Calculated properties

Compound  Space group  Method  Result
SnZn2Sb2  I4cm, no. 108  r2SCAN+rVV10  product of resistivity and electron mean free path along the least favourable axis 48.5 ×10⁻¹⁶ Ω m²
CoNi5Cu2  I4/mmm  DFT (r2SCAN)  product of resistivity and electron mean free path along the least favourable axis 12.3 ×10⁻¹⁶ Ω m²
Y6Sb5S  C2/m, no. 12  r2SCAN+rVV10  product of resistivity and electron mean free path along the least favourable axis 41.9 ×10⁻¹⁶ Ω m²
AlZnSr  C2/m, no. 12  DFT (r2SCAN)  product of resistivity and electron mean free path along the least favourable axis 29.5 ×10⁻¹⁶ Ω m²
Al3Pd2Ca2  C2/m, no. 12  DFT (r2SCAN)  product of resistivity and electron mean free path along the least favourable axis 24.8 ×10⁻¹⁶ Ω m²
Ga9ZrSc2  P4/mmm, no. 123  DFT (r2SCAN)  product of resistivity and electron mean free path along the least favourable axis 12.0 ×10⁻¹⁶ Ω m²
CaY2InN  P4/mmm  DFT (r2SCAN)  product of resistivity and electron mean free path along the least favourable axis 239 ×10⁻¹⁶ Ω m²
AgCu7  Cmmm, no. 65  DFT (r2SCAN)  product of resistivity and electron mean free path along the least favourable axis 7.38 ×10⁻¹⁶ Ω m²
Ga4In4Mg  I4/mmm, no. 139  DFT (r2SCAN)  product of resistivity and electron mean free path along the least favourable axis 9.62 ×10⁻¹⁶ Ω m²
AlHf4C2Sb  P-6m2, no. 187  DFT (r2SCAN)  product of resistivity and electron mean free path along the least favourable axis 75.5 ×10⁻¹⁶ Ω m²
AgIr4La8  C2/m, no. 12  DFT (r2SCAN)  product of resistivity and electron mean free path along the least favourable axis 37.5 ×10⁻¹⁶ Ω m²
TaZrSi  Pnma, no. 62  DFT (r2SCAN)  product of resistivity and electron mean free path along the least favourable axis 29.5 ×10⁻¹⁶ Ω m²
NbTi4N4  I4/m, no. 87  DFT (r2SCAN)  product of resistivity and electron mean free path along the least favourable axis 23.5 ×10⁻¹⁶ Ω m²
Hf2SbTe2  R-3m, no. 166  r2SCAN+rVV10  product of resistivity and electron mean free path along the least favourable axis 131 ×10⁻¹⁶ Ω m²
NiSc2  Pnma, no. 62  DFT (r2SCAN)  product of resistivity and electron mean free path along the least favourable axis 30.7 ×10⁻¹⁶ Ω m²
Sb3Te2S2  C2/m, no. 12  r2SCAN+rVV10  product of resistivity and electron mean free path along the least favourable axis 128 ×10⁻¹⁶ Ω m²
PtNiP  Pmn2_1, no. 31  DFT (r2SCAN)  product of resistivity and electron mean free path along the least favourable axis 21.3 ×10⁻¹⁶ Ω m²
Mn2CoS4  C2/m, no. 12  DFT (r2SCAN)  product of resistivity and electron mean free path along the least favourable axis 54.5 ×10⁻¹⁶ Ω m²; spin polarization of the current 100 %
Zn4AuRh  Immm, no. 71  DFT (r2SCAN)  product of resistivity and electron mean free path along the least favourable axis 25.4 ×10⁻¹⁶ Ω m²
Zn4AuRh3  Pmmm, no. 47  DFT (r2SCAN)  product of resistivity and electron mean free path along the least favourable axis 14.8 ×10⁻¹⁶ Ω m²
ZnRhZr  Cmcm, no. 63  DFT (r2SCAN)  product of resistivity and electron mean free path along the least favourable axis 20.4 ×10⁻¹⁶ Ω m²
AlPt6Ti5  Cmmm, no. 65  DFT (r2SCAN)  product of resistivity and electron mean free path along the least favourable axis 16.6 ×10⁻¹⁶ Ω m²; spin polarization of the current 2 %
Au3Ag2Pd  P2_1/m, no. 11  DFT (r2SCAN)  product of resistivity and electron mean free path along the least favourable axis 14.0 ×10⁻¹⁶ Ω m²
Sc2Pd3Cu3  Pmmm  DFT (r2SCAN)  product of resistivity and electron mean free path along the least favourable axis 23.0 ×10⁻¹⁶ Ω m²
Pd4Pt5Al4  I4/m  DFT (r2SCAN)  product of resistivity and electron mean free path along the least favourable axis 18.7 ×10⁻¹⁶ Ω m²
Ba2PdPt3  R-3m  DFT (r2SCAN)  product of resistivity and electron mean free path along the least favourable axis 58.5 ×10⁻¹⁶ Ω m²
FeW3  Cmmm, no. 65  DFT (r2SCAN)  product of resistivity and electron mean free path along the least favourable axis 26.8 ×10⁻¹⁶ Ω m²
CuNiCoGe2  Pmma, no. 51  DFT (r2SCAN)  product of resistivity and electron mean free path along the least favourable axis 25.0 ×10⁻¹⁶ Ω m²
Fe4Ti5Hf  P4/mmm, no. 123  DFT (r2SCAN)  product of resistivity and electron mean free path along the least favourable axis 42.9 ×10⁻¹⁶ Ω m²
Al8Ru  I4/mmm, no. 139  DFT (r2SCAN)  product of resistivity and electron mean free path along the least favourable axis 11.7 ×10⁻¹⁶ Ω m²
Li4P3  Pnma, no. 62  DFT (r2SCAN)  product of resistivity and electron mean free path along the least favourable axis 743 ×10⁻¹⁶ Ω m²
Y6BSe3S2  C2/m, no. 12  DFT (r2SCAN)  product of resistivity and electron mean free path along the least favourable axis 28.4 ×10⁻¹⁶ Ω m²